Simulation summary

[r2SCAN+rVV10] CaLaNiSi in R3m: avg. Bader vol. (Ca) = 21.9 Å3, avg. Bader vol. (La) = 40.6 Å3, avg. Bader vol. (Ni) = 20.6 Å3, avg. Bader vol. (Si) = 24.3 Å3
[DFT-r2SCAN] GaNi₂SSe₂ in No. 9: avg. Bader vol. (Ni) = 13.9 Å3, avg. Bader vol. (Ga) = 13.9 Å3, avg. Bader vol. (Se) = 26.9 Å3, avg. Bader vol. (S) = 22.7 Å3
[r2SCAN+rVV10] Cu₂InSe₄Sn in No. 121: avg. Bader vol. (Cu) = 15.7 Å3, avg. Bader vol. (In) = 21.5 Å3, avg. Bader vol. (Sn) = 25.7 Å3, avg. Bader vol. (Se) = 30.6 Å3
[r2SCAN+rVV10] CH₆MnN₁₀ in No. 14: avg. Bader vol. (Mn) = 9.6 Å3, avg. Bader vol. (C) = 9.8 Å3, avg. Bader vol. (N) = 14.1 Å3, avg. Bader vol. (H) = 4.6 Å3
[r2SCAN+rVV10] Cl₃Cs₂FH₂ in No. 42: avg. Bader vol. (Cs) = 38.2 Å3, avg. Bader vol. (H) = 2.1 Å3, avg. Bader vol. (Cl) = 35.6 Å3, avg. Bader vol. (F) = 21.0 Å3
[r2SCAN+U] Ca₂MnNpO₆ in No. 148: avg. Bader vol. (Ca) = 12.4 Å3, avg. Bader vol. (Mn) = 9.0 Å3, avg. Bader vol. (Np) = 14.1 Å3, avg. Bader vol. (O) = 14.1 Å3
[r2SCAN+rVV10] ordered KNaPS₃ in No. 12: avg. Bader vol. (K) = 21.6 Å3, avg. Bader vol. (Na) = 9.4 Å3, avg. Bader vol. (P) = 11.2 Å3, avg. Bader vol. (S) = 34.9 Å3
[r2SCAN+rVV10] ordered Rb₀.₂₅Na₀.₇₅PaS₃ in No. 204: avg. Bader vol. (Rb) = 25.7 Å3, avg. Bader vol. (Na) = 10.4 Å3, avg. Bader vol. (Pa) = 18.7 Å3, avg. Bader vol. (S) = 31.9 Å3
[r2SCAN+rVV10] PSSb₂Y₄ in No. 10: avg. Bader vol. (Y) = 16.0 Å3, avg. Bader vol. (Sb) = 39.2 Å3, avg. Bader vol. (P) = 32.2 Å3, avg. Bader vol. (S) = 29.6 Å3
[DFT-r2SCAN] MnNi₁₄Zn in No. 38: avg. Bader vol. (Mn) = 10.0 Å3, avg. Bader vol. (Ni) = 10.9 Å3, avg. Bader vol. (Zn) = 10.6 Å3
[DFT-r2SCAN] NO₃PSr₂ in No. 62: avg. Bader vol. (Sr) = 16.5 Å3, avg. Bader vol. (P) = 3.0 Å3, avg. Bader vol. (O) = 14.7 Å3, avg. Bader vol. (N) = 17.3 Å3
[DFT-r2SCAN] Cu₃MnZn₄ in No. 51: avg. Bader vol. (Mn) = 12.2 Å3, avg. Bader vol. (Cu) = 13.0 Å3, avg. Bader vol. (Zn) = 12.9 Å3